DFT results

We ran r²SCAN+rVV10 with HSE06 band edges on the AlN(11-20) [P6<sub>3</sub>mc]/AlGa<sub>3</sub>N<sub>4</sub>(010) [Cm] [wurtzite (11-20)] interface and found that its barrier height for holes going from the film to the substrate is -0.638 eV and its barrier height for electrons going from the substrate to the film is 1.27 eV.